First-principles data

Within r2SCAN, La2Ni3Ge in R-3m is found to have a density of states within about 0.2 eV of the Fermi level of 0.804 states/eV per atom.
Within LDA, AgCuZnSiSe4 in I-4 (remark: doubtful: it includes the strain energy of another functional's geometry) is found to have a formation energy of -0.33 eV per atom.
Within r2SCAN+SOC, La3Zn2Ga in P4/mmm (+1.5% biaxial strain in the (100) plane, other dimensions held) is found to have a density of states within about 0.2 eV of the Fermi level of 1.056 states/eV per atom, an energy relative to the unstrained cell of 4.017 meV/atom and a mean in-plane stress, positive in tension of 1.575 GPa.
AsIn2N in P4/mmm (under 8 GPa) was studied in PET-OMat-S (machine-learned potential) (remark: without LO-TO splitting), where its highest zone-center phonon frequency equals 276 cm⁻¹.
CO2 in C2/c was studied in optB88-vdW, where its lowest optical phonon at the zone centre (negative if imaginary) equals -33.12 cm⁻¹.
chalcopyrite CuGaTe2 (uniaxial strain ∥ [001]: -0.75%) was studied in r2SCAN, where its lowest optical phonon at the zone centre (negative if imaginary) equals 59.43 cm⁻¹.
AgGa2Mo in P4/mmm was studied in PBEsol, where its density of states within about 0.2 eV of the Fermi level equals 0.553 states/eV per atom, its shear modulus (Hill average) equals 60.79 GPa, its Young's modulus (Hill average) equals 161.4 GPa, its elastic constant C11 equals 221.8 GPa, its elastic constant C12 equals 113.1 GPa and its elastic constant C13 equals 133.0 GPa.
CHfN3Zr3 in P3m1 was studied in r2SCAN, where its volume equals 12.2 Å³ per atom.
Within r2SCAN+rVV10, MoSe4V in P-6m2 is found to have a density of 6.217 g/cm³, a mean distance to the nearest neighbour of 2.509 Å, a lattice constant a of 3.318 Å, a lattice constant c of 12.96 Å and a mean distance from the Se site to its 3 nearest neighbours of 2.509 Å.
P4ReTaW2 in P-6m2 was studied in HSE06, where its calculated band gap equals 0.00 eV.
GaNbPd in P63/mmc was studied in mBEEF, where its density of states within about 0.2 eV of the Fermi level equals 0.561 states/eV per atom.
As4Ca3Ga2 in C2/c was studied in vdW-DF3-opt2, where its calculated band gap equals 0.43 eV.
Within rVV10, ordered Sn0.5Ge2.5C in Cmm2 is found to have a formation energy of 0.59 eV per atom.
Within LDA, MoNbTaW in I4/mmm is found to have a volume of 16.1 Å³ per atom.
BAl3N3Sb in P3m1 was studied in r2SCAN+rVV10 (remark: without LO-TO splitting), where its highest zone-center phonon frequency equals 1113 cm⁻¹.
Within SevenNet-l3i5 (machine-learned potential), Co5MnPt2 in I4/mmm is found to have a bulk modulus of 177 GPa.